With transition-state theory on rev-vdW-DF2//r2SCAN+rVV10, we obtain for the reaction [C4H9S]* + InMe3 → Me* + [C4H9S]InMe2 (InMe3 = trimethylindium) at a full inhibitor layer of butanethiol (bound by BuSH → C4H9S* + ½ H2; 5.6 per nm²) on bare TiN(100) slab (at a gas pressure of 10 Pa, in a 1.78 nm² simulation cell) (remark: not checked against measurements; from a constrained structure, not a true saddle; the constraint may raise the top; the reference layer relaxed to a lower form; with estimated vibrations) a log10 of the reaction probability per collision (250 °C) of -24.0. Calculations on the reaction C4H7O* + H2O → C4H8O + OH* at a full inhibitor layer of butanoic acid (bound by nPrCOOH → C4H7O* + O* + ½ H2; 4.0 per nm²) on bare (110) face of tungsten (at a gas pressure of 10 Pa, in a 1.48 nm² simulation cell) with transition-state theory on rev-vdW-DF2//r2SCAN+rVV10 (remark: r2SCAN+rVV10 missed its lab check on layers' densities and losses) yield a Arrhenius activation energy of the reaction from the adsorbed state (250 °C) of 0.31 eV, a log10 of the rate constant of the reaction from the adsorbed state in s⁻¹ (250 °C) of 8.9, a log10 of the reverse rate constant in s⁻¹ (250 °C) of 3.7, a Arrhenius activation energy of desorption of the gaseous product (250 °C) of 1.75 eV, a log10 of the rate constant of desorption of the gaseous product in s⁻¹ (250 °C) of 2.0 and a log10 of the reaction probability per collision (250 °C) of -6.3. With transition-state theory on rev-vdW-DF2//r2SCAN+rVV10, we obtain for tetrakis(dimethylamido)hafnium adsorbed on a full inhibitor layer of imidazole (bound by imidazole + OH* → C3H3N2* + H2O; 3.3 per nm²), less one molecule per cell, on amorphous HfO2 surface bearing 6.7 OH groups per nm² (at a gas pressure of 10 Pa, in a 1.19 nm² simulation cell) (remark: not checked against measurements; a better pose may have been missed; one patch of a glass that a learned potential made; with estimated vibrations) a log10 of the equilibrium fractional coverage by the intact molecule, ignoring reactions (250 °C) of -5.9. With r2SCAN+rVV10, we obtain for the reaction Cl* + HfCp(NMe2)3 → NMe2* + Hf(C5H5)Cl(NMe2)2 (HfCp(NMe2)3 = (cyclopentadienyl)tris(dimethylamido)hafnium) on α-cristobalite SiO2(101) with 4.9 Cl per nm² (1.63 nm² cell) (remark: this method missed its lab check on barriers; a lower path may exist) an activation barrier (from the adsorbed state) of 0.87 eV and a transition-state energy (relative to the separated reactants) of 0.25 eV.